Computed values

Crystal	Case	Functional	Remark	Result
N on O's site with added H near the interface of amorphous SiO2 on amorphous InGaZnO4	3.0 Å into the amorphous InGaZnO4 from interface 1	HSE06 hybrid DFT	one site in one model; the glass itself may hold the carrier; the passivant doesn't stay bonded at the defect; includes a wider rearrangement of the stack; an unsure charge correction; this method missed its lab check	(+6/0) charge transition level above the VBM of amorphous InGaZnO4 2.26 eV
near-interface Mg_Ga in an a-HfO2/a-InGaZnO4 stack	3.1 Å deep in a-InGaZnO4, measured from interface 1	HSE06 hybrid DFT	one site in one model; a metastable level; includes a wider rearrangement of the stack; this method missed its lab check	(0/-1) charge transition level above the VBM of amorphous InGaZnO4 1.22 eV
C_O + H near the interface of amorphous Al2O3 on amorphous InGaZnO4	2.8 Å deep in a-InGaZnO4, measured from interface 1	HISS	one site in one model; one charge is only metastable; the passivant doesn't stay bonded at the defect; includes a wider rearrangement of the stack; an unsure charge correction; its depth differs with its charge; the same calculation in HSE06 missed its lab check	(+5/+4) charge transition level above the VBM of amorphous InGaZnO4 4.61 eV